First-principles data

We ran PBEsol on tetragonal HgFeC4N4S4 in #82 and found that its mean density of states in a window of roughly ±0.4 eV centred on E_F is 0.197 states/eV per atom, its spin polarization near the Fermi level is -99.98 % and its maximum local spin moment is 3.324 Bohr magnetons. We ran PBEsol on tetragonal Na2SeCl2Br4 in #87 and found that its ΔH_f is -0.95 eV/atom. We ran r²SCAN on C7H6ClNO2 in P-1 (at 3 GPa) (remark: doubtful) and found that its electron effective mass m* is 4.21 m0. When tetragonal AlHfTaO6 in #102 is calculated with MACE-MPA-0 (machine-learned potential) (remark: without LO-TO splitting), the highest Γ-point phonon frequency is 807 cm-1. When hexagonal Hf4AlC3 in #194 (+0.5% (11-20) biaxial strain) is calculated with PBEsol, the mean density of states in a window of roughly ±0.4 eV centred on E_F is 0.227 states/eV per atom, the energy relative to the unstrained structure is 0.712 meV/atom and the avg. in-plane stress (+ = tension) is 1.957 GPa. We ran PBEsol on orthorhombic Cr2Pd3Pt3 in #69 (ferromagnetic (001) planes stacked antiferromagnetically) and found that its volume is 14.3 Å^3/atom. When PbAu2SiSe4 in I222 is calculated with r²SCAN, the theoretical band gap E_g is 1.49 eV. When hexagonal Re3Fe in #194 is calculated with optPBE-vdW, the mean density of states in a window of roughly ±0.2 eV centred on E_F is 1.022 states/eV per atom and the spin polarization near the Fermi level is -0.29 %.